Calculated properties

Ta at the symmetric tilt GB in hcp Ru with boundary plane (10-11) and tilt axis [1-210], replacing Ru, 7.6 solute atoms per nm² | LAK + Landauer transport (remark: the same calculation in r2SCAN missed its lab check on pure metals' clean boundaries; may not be converged) | RA_doped − RA_clean: 0.442 fΩ m² | area-specific resistance: 0.730 fΩ m² | mean probability of electron backscattering at the interface: 54.3 % | Landauer–Büttiker conductance per unit area: 0.7443 ×10¹⁵ S/m²
S at the Σ3 (111)[1-10] symmetric tilt grain boundary (coherent twin) in fcc Cu, substituting for Cu, 6.02 solute atoms per nm² | PBEsol + Landauer transport (remark: the same calculation in r2SCAN missed its lab check on pure metals' clean boundaries; the solute hardly binds there; the solute's site lies off the boundary plane; may not be converged) | RA_doped − RA_clean: 0.475 fΩ m² | area-specific resistance: 0.501 fΩ m² | mean probability of electron backscattering at the interface: 35.9 % | Landauer–Büttiker conductance per unit area: 0.7156 ×10¹⁵ S/m²
Si impurity at the bcc Mo Σ9 (114)[1-10] symmetric tilt GB, replacing Mo, 1.19 solute atoms per nm² | PBEsol + Landauer transport (remark: the same calculation in r2SCAN missed its lab check on pure metals' clean boundaries) | RA_doped − RA_clean: -0.028 fΩ m² | area-specific resistance: 0.813 fΩ m² | mean probability of electron backscattering at the interface: 50.8 % | Landauer–Büttiker conductance per unit area: 0.6249 ×10¹⁵ S/m²
CsCl-type RuAl Σ3 (111)[1-10] symmetric tilt boundary with Ni replacing Ru, 1.62 at/nm² of solute | r2SCAN + Landauer transport (remark: this method missed its lab check on pure metals' clean boundaries; the solute hardly binds there; the solute's site lies off the boundary plane; may not be converged) | RA_doped − RA_clean: -0.18 fΩ m² | area-specific resistance: 1.33 fΩ m² | mean probability of electron backscattering at the interface: 64.8 % | Landauer–Büttiker conductance per unit area: 0.4883 ×10¹⁵ S/m²
CsCl-type NiAl Σ3 (112)[1-10] symmetric tilt boundary with Sn replacing Al, 4.98 at/nm² of solute | PBEsol + Landauer transport (remark: the same calculation in r2SCAN missed its lab check on pure metals' clean boundaries; may not be converged) | RA_doped − RA_clean: 0.050 fΩ m² | area-specific resistance: 0.331 fΩ m² | mean probability of electron backscattering at the interface: 25.8 % | Landauer–Büttiker conductance per unit area: 0.7794 ×10¹⁵ S/m²
interstitial C at the asymmetric 35.4° grain boundary (1 -4 1)/(-11 -4 5) (Σ27) in bcc W, site ranked 1 of 77 from the most stable by a learned potential, 0.78 solute atoms per nm² | r2SCAN + Landauer transport (remark: this method missed its lab check on pure metals' clean boundaries; the solute changed the boundary's structure) | RA_doped − RA_clean: 0.087 fΩ m² | area-specific resistance: 1.54 fΩ m² | average reflection probability R for electrons incident from the (1 -4 1) grain: 57.4 % | average reflection probability R for electrons incident from the (-11 -4 5) grain: 56.3 % | Landauer–Büttiker conductance per unit area: 0.3694 ×10¹⁵ S/m²
O impurity in a Σ3 [1-10](112) symmetric tilt boundary of FCC Rh, interstitially segregated, 2.83 solute atoms per square nanometre | PBEsol + Landauer transport (remark: the same calculation in r2SCAN missed its lab check on pure metals' clean boundaries; the solute changed the boundary's structure; the functionals differ widely on the added resistance; may not be converged) | RA_doped − RA_clean: 0.012 fΩ m² | area-specific resistance: 0.397 fΩ m² | mean probability of electron backscattering at the interface: 47.7 % | Landauer–Büttiker conductance per unit area: 1.202 ×10¹⁵ S/m²
substitutional Ru on the Si site at the (112)[1-10] symmetric tilt grain boundary of C11b MoSi2, 1.22 at/nm² of solute | r2SCAN + Landauer transport (remark: this method missed its lab check on pure metals' clean boundaries; may not be converged; sensitive to the cell, as the crystal has few channels) | RA_doped − RA_clean: 29.6 fΩ m² | area-specific resistance: 44.5 fΩ m² | mean probability of electron backscattering at the interface: 85.2 % | Landauer–Büttiker conductance per unit area: 0.01917 ×10¹⁵ S/m²
Cu in the Σ = 5 (310) symmetric tilt boundary of fcc Al, tilt axis [001], interstitially segregated, 0.99 solute atoms per square nanometre | PBEsol + Landauer transport (remark: the same calculation in r2SCAN missed its lab check on pure metals' clean boundaries; may not be converged) | RA_doped − RA_clean: -0.001 fΩ m² | area-specific resistance: 0.316 fΩ m² | mean probability of electron backscattering at the interface: 32.4 % | Landauer–Büttiker conductance per unit area: 1.024 ×10¹⁵ S/m²
Cl-decorated Σ11 (113)[1-10] STGB of FCC Ir, replacing Ir, 8.16 solute atoms per nm² | LAK + Landauer transport (remark: the same calculation in r2SCAN missed its lab check on pure metals' clean boundaries; the solute changed the boundary's structure; the solute may have parted the grains; may not be converged) | RA_doped − RA_clean: 1.01 fΩ m² | area-specific resistance: 1.31 fΩ m² | mean probability of electron backscattering at the interface: 72.4 % | Landauer–Büttiker conductance per unit area: 0.5537 ×10¹⁵ S/m²
O at the asymmetric 31° grain boundary (-5 -3 4)/(-3 2 1) in θ-CuAl2, lowest arrangement found, 5.44 solute atoms per nm² | LAK + Landauer transport (remark: the same calculation in r2SCAN missed its lab check on pure metals' clean boundaries; the solute changed the boundary's structure) | RA_doped − RA_clean: 0.496 fΩ m² | area-specific resistance: 1.53 fΩ m² | average reflection probability R for electrons incident from the (-5 -3 4) grain: 59.3 % | average reflection probability R for electrons incident from the (-3 2 1) grain: 58.1 % | Landauer–Büttiker conductance per unit area: 0.3836 ×10¹⁵ S/m²
Cl substituting for Si at the (011) twin boundary in C54 TiSi2, 3.53 solute atoms per nm², with a the shortest axis and c the longest | LAK + Landauer transport (remark: the same calculation in r2SCAN missed its lab check on pure metals' clean boundaries) | RA_doped − RA_clean: 1.53 fΩ m² | area-specific resistance: 2.34 fΩ m² | mean probability of electron backscattering at the interface: 59.0 % | Landauer–Büttiker conductance per unit area: 0.2525 ×10¹⁵ S/m²
substitutional C (Si site) at the (011) twin boundary of NiSi in the MnP structure, 1.51 at/nm² of solute | PBEsol + Landauer transport (remark: the same calculation in r2SCAN missed its lab check on pure metals' clean boundaries; may not be converged) | RA_doped − RA_clean: -0.010 fΩ m² | area-specific resistance: 1.77 fΩ m² | mean probability of electron backscattering at the interface: 50.3 % | Landauer–Büttiker conductance per unit area: 0.2834 ×10¹⁵ S/m²
Cu substituting for Al at the Σ3 (112)[1-10] symmetric tilt grain boundary in L12 Al3Sc, 0.61 at/nm² of solute | LAK + Landauer transport (remark: the same calculation in r2SCAN missed its lab check on pure metals' clean boundaries; the solute hardly binds there; the solute's site lies off the boundary plane; may not be converged) | RA_doped − RA_clean: 0.090 fΩ m² | area-specific resistance: 1.87 fΩ m² | mean probability of electron backscattering at the interface: 51.2 % | Landauer–Büttiker conductance per unit area: 0.2740 ×10¹⁵ S/m²